DFT results

r2SCAN on r2SCAN+rVV10 geometries gives an F atom (bonded to Ta, and to Hf of the surface; F-Ta 2.19 Å, F-surface Hf 2.10 Å) of intact adsorbed TaF5 on hydroxylated monoclinic HfO2(-111), with 2.3 terminal OH and 2.3 bridging OH per nm² (coverage 0.76 per nm²) (remark: partly dissociated, with a bond stretched by over 18%; a bond of the surface opens) a ground-state partial charge on F from Bader analysis of -0.75 e, a Bader charge on F in the core-hole state, including the charge of the hole of -0.02 e and a screening electrons gained by the adsorbate with the core hole (Bader count, which overstates charge transfer) of 0.24.